{"formula": "orthorhombic MgGeSbAs", "sg": "#40", "case": "C2-type order, 58% pairs of dissimilar atoms", "xc": "hybrid DFT (HSE06)", "electronic density of states near the Fermi level (within about 0.4 eV) [states/eV per atom]": 0.151}
{"formula": "triclinic Sb3P5O14", "sg": "#2", "xc": "DFT (r2SCAN)", "remark": "doubtful: it includes the strain energy of another functional's geometry", "formation energy from the elements [eV/atom]": -1.56}
{"formula": "trigonal HgSiS", "sg": "#156", "xc": "r2SCAN+rVV10", "volume per atom [A^3/atom]": 23.2}
{"formula": "cubic Ba2MnTeO6", "sg": "#225", "xc": "HSEsol", "calculated VBM–CBM gap [eV]": 1.78}
{"formula": "trigonal HfSn4Se10", "sg": "#164", "case": "+1% biaxial strain parallel to (0001), zero out-of-plane strain", "xc": "DFT (LDA)", "electron effective mass [m_e]": 0.40}
{"formula": "HfTa2Ge2", "sg": "P4/mbm", "case": "+2% uniaxial strain along [110], other dimensions held", "xc": "DFT (r2SCAN)", "average distance from each atom to its closest neighbor [angstrom]": 2.663, "shortest Ta nearest-neighbour distance [angstrom]": 2.661, "longest Ta bond length in the first coordination shell [angstrom]": 2.755}
{"formula": "3R-NbS2", "case": "uniaxial strain ε = +1% along [11-20]", "xc": "r2SCAN+D3(BJ)", "remark": "doubtful: the average over energy may be far from the value at the Fermi level itself, and can even change the other way", "electronic density of states near the Fermi level (within about 0.2 eV) [states/eV per atom]": 0.928}
{"formula": "Sc2Se2Te", "sg": "Immm", "case": "+1% biaxial strain in the (001) plane", "xc": "hybrid DFT (HSE06)", "longest Te bond length in the first coordination shell [angstrom]": 2.911, "ε_⊥ (normal to the (001) plane) [%]": -0.754}
{"formula": "tetragonal Pd2CuSn", "sg": "#123", "xc": "DFT (PBEsol)", "volume per atom [A^3/atom]": 15.1}
{"formula": "Na2H4InO4Cl", "sg": "P4/nmm", "xc": "GAM", "formation energy from the elements [eV/atom]": -1.28}
{"formula": "Mg4SnSiO8", "sg": "P3m1", "xc": "hybrid DFT (HSE06)", "calculated VBM–CBM gap [eV]": 4.84}
{"formula": "monoclinic Al3GaBP5", "sg": "#8", "case": "uniaxial strain ε = +1% along [001]", "xc": "DFT (r2SCAN)", "electron effective mass [m_e]": 0.34}